Calculations on Ga2S3 in No. 166 with r²SCAN+rVV10 yield a conduction-band effective mass of 0.26 m_0. With DFT (r2SCAN), we obtain for CaSnO3 in No. 161 a conduction-band effective mass of 0.40 m_0. Calculations on ordered TlInSe0.5S1.5 in No. 164 with r²SCAN+rVV10 yield a conduction-band effective mass of 0.35 m_0. Calculations on InTeI in No. 58 with DFT (r2SCAN) yield a conduction-band effective mass of 0.23 m_0. Calculations on TlBiS2 in No. 160 with DFT (r2SCAN) yield a conduction-band effective mass of 0.21 m_0. Calculations on Ba2CdWO6 in C2/m with DFT (r2SCAN) yield a conduction-band effective mass of 2.01 m_0. With DFT (r2SCAN), we obtain for MgGeN2 in No. 122 a conduction-band effective mass of 0.26 m_0. With DFT (r2SCAN), we obtain for GaAsO4 in No. 82 a conduction-band effective mass of 0.52 m_0. Calculations on FeSnSe2 in No. 59 with DFT (r2SCAN) yield a conduction-band effective mass of 3.57 m_0. With DFT (r2SCAN), we obtain for TlSr2SbO6 in No. 146 a conduction-band effective mass of 0.43 m_0. Calculations on Ge2(OH)Br in No. 8 with r²SCAN+rVV10 yield a conduction-band effective mass of 0.08 m_0. Calculations on CsHgScI6 in No. 10 with DFT (r2SCAN) yield a conduction-band effective mass of 0.59 m_0. With DFT (r2SCAN), we obtain for wurtzite-stannite Cu2HgSiS4 a conduction-band effective mass of 0.23 m_0. With DFT (r2SCAN), we obtain for Al2GeI8 in No. 12 a conduction-band effective mass of 0.78 m_0. Calculations on alpha-GeSe with DFT (r2SCAN) yield a conduction-band effective mass of 0.20 m_0. With DFT (r2SCAN), we obtain for AgNO3·H2O in No. 5 a conduction-band effective mass of 1.07 m_0. Calculations on Hg3Se2Cl2 in No. 115 with r²SCAN+rVV10 yield a conduction-band effective mass of 0.06 m_0. Calculations on MgGeO3 in No. 12 with DFT (r2SCAN) yield a conduction-band effective mass of 0.38 m_0. With DFT (r2SCAN), we obtain for Tl2FeIF4 in No. 123 (remark: or more) a conduction-band effective mass of 50.00 m_0. With DFT (r2SCAN), we obtain for Bi2ZnO4 in I222 a conduction-band effective mass of 0.41 m_0. With r²SCAN+rVV10, we obtain for TlYSe2 in No. 194 a conduction-band effective mass of 0.51 m_0. Calculations on HfSeS2 in No. 11 with r²SCAN+D4 yield a conduction-band effective mass of 0.37 m_0. Calculations on Mg2CdAs2 in P3m1 with DFT (r2SCAN) yield a conduction-band effective mass of 0.21 m_0. Calculations on tetragonal CsSnI3 with DFT (r2SCAN) yield a conduction-band effective mass of 0.15 m_0. Calculations on CaAl2C2 in No. 164 with DFT (r2SCAN) yield a conduction-band effective mass of 0.40 m_0. Calculations on W3Se4S2 in No. 187 with DFT (r2SCAN) yield a conduction-band effective mass of 0.45 m_0. Calculations on α-ZrNCl in No. 59 with DFT (r2SCAN) yield a conduction-band effective mass of 0.58 m_0. Calculations on ordered SbBr1.5Cl1.5 in No. 146 with PBE+D3 yield a conduction-band effective mass of 0.83 m_0. Calculations on CdZnP2S6 in R3 with r²SCAN+rVV10 yield a conduction-band effective mass of 0.33 m_0. Calculations on B1 BaTe with r²SCAN+rVV10 yield a conduction-band effective mass of 0.38 m_0. With r²SCAN+rVV10, we obtain for Mn3GeS4 in No. 139 a conduction-band effective mass of 0.39 m_0. Calculations on Sr2YH7 in No. 44 with r²SCAN+rVV10 yield a conduction-band effective mass of 0.88 m_0.